Calculations on a Ta_Hf center in HfTe2 (No. 164) (25% Ta doping, -2.4% biaxial strain in the (0001) plane) with r²SCAN+rVV10 yield a density of states N(E) averaged over approximately E_F ± 0.4 eV of 0.343 states/eV per atom.
With WC, we obtain for a V_Ga^× center (10-fold site) in CaPdGa11 (No. 2) (periodic cell with 26 atoms) a density of states N(E) averaged over approximately E_F ± 0.4 eV of 0.355 states/eV per atom.
Calculations on a neutral La vacancy (next to 2 Au and 5 Pt) in La4Pt3Au (Pmm2) (32-atom cell) with WC yield a density of states N(E) averaged over approximately E_F ± 0.4 eV of 0.747 states/eV per atom.
Calculations on a Ni_Rh center in PuRh2 (No. 227) (substitution level 1/16) with PBEsol+SOC yield a density of states N(E) averaged over approximately E_F ± 0.4 eV of 2.002 states/eV per atom, a net spin magnetisation per cell of 34.91 Bohr magnetons, a maximum atom-resolved spin moment of 4.521 Bohr magnetons and a largest magnitude of the atomic orbital moment μ_L of 2.535 Bohr magnetons.
Calculations on Ga4P2NSb (Cm) with DFT-PBEsol yield a density of states N(E) averaged over approximately E_F ± 0.4 eV of 0.137 states/eV per atom.
With DFT (LDA), we obtain for Y2Cu4GaAl3 (No. 21) a density of states N(E) averaged over approximately E_F ± 0.4 eV of 0.491 states/eV per atom.
With r²SCAN+SOC, we obtain for Cu3NiTe4 (No. 215) a density of states N(E) averaged over approximately E_F ± 0.4 eV of 0.712 states/eV per atom.
With DFT-PBEsol, we obtain for Ge substituting for In in InGaAl2Sb4 (P-42m) (1 in 6) a density of states N(E) averaged over approximately E_F ± 0.4 eV of 0.415 states/eV per atom.
In experiments on URhAl (P-62m), the ordered moment is 0.94 μB (ZrNiAl type, for U, polarized neutron diffraction). Calculations on URhAl (No. 189) with PBEsol+SOC yield a density of states N(E) averaged over approximately E_F ± 0.4 eV of 1.695 states/eV per atom, a maximum atom-resolved spin moment of 1.361 Bohr magnetons and a largest magnitude of the atomic orbital moment μ_L of 1.496 Bohr magnetons.
With DFT-r2SCAN, we obtain for Tl substituting for In (next to 10 In and 2 Y) in YIn7 (Fm-3m) (1 in 28) a density of states N(E) averaged over approximately E_F ± 0.4 eV of 0.462 states/eV per atom.
With DFT-r2SCAN, we obtain for an As_i^× center in Sr2Pd3AsP2 (No. 71) (periodic cell with 32 atoms) a density of states N(E) averaged over approximately E_F ± 0.4 eV of 0.313 states/eV per atom.
With DFT-HSE06, we obtain for ScZr3Zn8 (No. 156) a density of states N(E) averaged over approximately E_F ± 0.4 eV of 0.708 states/eV per atom.
With DFT-PBEsol, we obtain for Mg substituting for Mn in L10 MnPd (P4/mmm) (1 in 16) a density of states N(E) averaged over approximately E_F ± 0.4 eV of 0.503 states/eV per atom, a spin polarization near E_F of 0.85 %, a net spin magnetisation per cell of 4.306 Bohr magnetons and a maximum atom-resolved spin moment of 3.752 Bohr magnetons.
With DFT-PBEsol, we obtain for a Nb_Zr^× center in a sheet of HfZrNbS6 (periodic cell with 36 atoms) a density of states N(E) averaged over approximately E_F ± 0.4 eV of 0.365 states/eV per atom.
With HSEsol, we obtain for Zr2WTi2C5 (No. 160) a density of states N(E) averaged over approximately E_F ± 0.4 eV of 0.183 states/eV per atom.
Calculations on Ti substituting for Hf (15-fold site) in Hf5AlSn2 (C2/c) (1 in 20) with DFT-HSE06 yield a density of states N(E) averaged over approximately E_F ± 0.4 eV of 0.614 states/eV per atom.
Calculations on YScPt4Al2 (P-6m2) with AM05 yield a density of states N(E) averaged over approximately E_F ± 0.4 eV of 0.499 states/eV per atom.
Calculations on a Pt_Ca^× center in CaPtAl (No. 57) (periodic cell with 24 atoms) with DFT (LDA) yield a density of states N(E) averaged over approximately E_F ± 0.4 eV of 0.443 states/eV per atom.
With mBEEF, we obtain for Au substituting for Pt in PtPd3 (P-6m2) (11.1% Au) a density of states N(E) averaged over approximately E_F ± 0.4 eV of 1.630 states/eV per atom.
With DFT-HSE06, we obtain for a Ti_Sc center (site 2 of 3) in Sc5Ir3 (No. 2) (substitution level 1/20) a density of states N(E) averaged over approximately E_F ± 0.4 eV of 0.506 states/eV per atom.
With DFT-PBEsol, we obtain for a Se_Te center in AgTeF6 (No. 163) (substitution level 1/4) a density of states N(E) averaged over approximately E_F ± 0.4 eV of 0.194 states/eV per atom.
Calculations on Ba2PtZn3Ga4 (No. 115) with DFT-HSE06 yield a density of states N(E) averaged over approximately E_F ± 0.4 eV of 0.377 states/eV per atom.
Calculations on Sb substituting for Ge (4-fold site) in Ca2PtGe2 (C2/m) (1 in 12) with DFT-PBEsol yield a density of states N(E) averaged over approximately E_F ± 0.4 eV of 0.407 states/eV per atom.
Calculations on a Te_S center (site 2 of 2) in Y8C3NS4 (No. 166) (substitution level 1/8) with vdW-DF3-opt2 yield a density of states N(E) averaged over approximately E_F ± 0.4 eV of 0.159 states/eV per atom.